{"formula": "CoV₃Ta₂", "sg": "R3̄m", "case": "Co_{V}[0], 24-atom cell, μi = μi(pure element)", "xc": "PBEsol", "formation enthalpy [eV]": -0.27}
{"formula": "MoSi", "sg": "P4/nmm", "case": "neutral Mo vacancy, 32-atom cell, Mo-rich", "xc": "r2SCAN", "formation enthalpy [eV]": 3.49}
{"formula": "Sn₃Ge₁₁Si₂", "sg": "P3m1", "case": "V_{Sn}[0] (site 2 of 3), 48-atom cell, μi = μi(pure element)", "xc": "PBEsol", "remark": "doubtful", "formation enthalpy [eV]": 1.64}
{"formula": "Zr5AgIn3", "sg": "P63/mcm", "case": "neutral Zr vacancy (14-fold site), 36-atom cell, from the pure elements", "xc": "LDA", "remark": "doubtful: it includes the strain energy of another functional's geometry", "formation enthalpy [eV]": 2.85}
{"formula": "Al₉NbTa₂", "sg": "I4/mmm", "case": "Al_{Nb}[0], 48-atom cell, μi = μi(pure element)", "xc": "PBEsol", "formation enthalpy [eV]": 3.12}
{"formula": "HfGaS", "sg": "P4/nmm", "case": "neutral Ga-on-S antisite, 24-atom cell, from the pure elements", "xc": "PBEsol", "formation enthalpy [eV]": 2.85}
{"formula": "AgScSrSSe₂", "sg": "Cmcm", "case": "V_{Se}[0], 36-atom cell, μi = μi(pure element)", "xc": "r2SCAN", "formation enthalpy [eV]": 2.78}
{"formula": "Al₃GaPAs₃", "sg": "Pmm2", "case": "P_{Ga}[0], 32-atom cell, μi = μi(pure element)", "xc": "HSE06", "remark": "doubtful: it includes the strain energy of another functional's geometry", "formation enthalpy [eV]": 3.04}